Simulation summary

Within DFT-r2SCAN, cubic CsRbPdBr6 [#216] is found to have a density of 4.453 g cm⁻³, a mean nearest-neighbour distance of 2.776 Å, a lattice parameter a of 10.62 Å and a ⟨dNN⟩ for Br of 2.495 Å.

tetragonal BaTeS2 [#113] was studied in DFT-PBEsol, where its density equals 5.357 g cm⁻³, its mean nearest-neighbour distance equals 2.676 Å, its lattice parameter a equals 7.210 Å, its lattice constant c equals 3.924 Å, its average nearest-neighbor distance around Te (CN = 2) equals 2.477 Å and its average nearest-neighbor distance around S (CN = 2) equals 2.777 Å.

Within DFT-PBEsol, Ga2O3 [R-3] is found to have a density of 6.104 g cm⁻³, a mean nearest-neighbour distance of 1.918 Å, a lattice parameter a of 5.040 Å, a lattice constant c of 13.91 Å and an average nearest-neighbor distance around Ga (CN = 6) of 2.014 Å. Experimentally, Ga2O3 (hexagonal) has a density of 6440 kg/m³.

rhombohedral PbSi3GeC5 [#160] was studied in DFT-PBEsol, where its density equals 5.851 g cm⁻³, its mean nearest-neighbour distance equals 1.920 Å, its lattice parameter a equals 3.228 Å, its lattice constant c equals 40.01 Å, its average nearest-neighbor distance around Si (CN = 4) equals 1.931 Å and its average nearest-neighbor distance around Ge (CN = 4) equals 1.984 Å.